We ran DD-RSH-CAM on Hᵢ in α-As₂Se₃ and found that its distance from the H atom to its nearest neighbour, Se (charge +1) is 1.50 Å and its distance from the H atom to its nearest neighbour, As (charge -1) is 1.55 Å.